PET-OMat-S (machine-learned potential) run on FeNi₅Zn₂C₂ (space group I4/mmm) finished: formation energy = -0.08 eV per atom